| formula | symmetry | functional | theoretical density [g/cm3] | formation energy with respect to competing phases [meV atom⁻¹] | cohesion energy [eV per atom] | DOS(E_F) [per eV per atom] |
|---|---|---|---|---|---|---|
| MoRuPdO₆ | P1̄ | r2SCAN meta-GGA | 6.57 | 79 | 5.04 | 0.20 |